Computed values

According to DFT-r2SCAN, RbSnBi (P6₃mc) has a D_calc of 5.55 g/cc, an energy relative to competing phases of -18 meV atom⁻¹ and a cohesive energy of 2.45 eV per atom.

According to DFT-r2SCAN, Ta₅IrSi₂ (I4/mcm) has a D_calc of 14.75 g/cc, a cohesive energy of 7.59 eV per atom and a DOS at the Fermi level of 0.589 per eV per atom.

According to r2SCAN+U, BaCu₂O₄ (C2/m) has a magnetic moment per atom of 0.00 μB per atom.

At the DFT-HSE06 level, Tl₂BiSc₅Te₁₀ (C2/m) shows a computed smallest direct gap of 1.09 eV, a computed band gap in the presence of spin-orbit coupling of 0.78 eV, a D_calc of 5.88 g/cc and an energy relative to competing phases of 13 meV atom⁻¹.

According to rev-vdW-DF2, Na₂N (Fmmm) has a volume of 24.6 Å^3/atom.

At the DFT-r2SCAN level, Ag₂CdSiS₄ (I4̄2m) shows a volume of 22.3 Å^3/atom.

At the r2SCAN+DMFT at 600 K with a fixed double counting, paramagnetic, with an assumed rate for phonons level, Fe₃CoSi₄ (R3) (double counting: fixed, bands: r2scan, kelvin: 600) (remark: with mostly assumed scattering) shows a dc resistivity ρ at T = 600 K (DMFT) of 289 μΩ cm.

At the DFT-HSE06 level, CsInReO4Br3 (P1) shows a magnetic moment per atom of 0.00 μB per atom.

According to DFT-r2SCAN, In₃S₄ (R3̄m) has a Fermi velocity (RMS average) of 8.49 10⁵ m/s, a plasma energy along the a direction of 4.08 eV, a plasma frequency ω_p along b of 4.08 eV and a plasma energy along the c direction of 0.87 eV.

According to r2SCAN+rVV10, Y4Rh3PtSbTe3 (R3m) has a volume of 22.9 Å^3/atom.

At the DFT-r2SCAN level, ScZrN₂ (R3̄m) (spin-orbit: if heavy) shows a ρ_ph(300 K) along the best-conducting direction (r2SCAN, SOC-corrected where applicable) of 13.16 μΩ cm, a maximum-to-minimum directional resistivity ratio from r2SCAN with any spin-orbit coupling correction of 1.07, a r2SCAN Ziman electron-phonon resistivity at 77 K, SOC-corrected where applicable of 0.74 μΩ cm, a temperature coefficient of the phonon-limited resistivity at 300 K of 0.475 % per K, an electron Drude lifetime τ_D at T = 300 K from r2SCAN, with spin–orbit correction if any of 8.5 fs and a plasma frequency ω_p (r²SCAN, with any spin-orbit correction) of 6.55 eV.

At the r2SCAN+U level, MnAlNbO5 (P-1) shows a volume of 12.6 Å^3/atom.